Simulation summary

Formula  Symmetry  Case  Method  E_surf [J/m2]
Ti2Cr3Si  P63/mmc  (10-12) surface, no spin  r²SCAN  2.85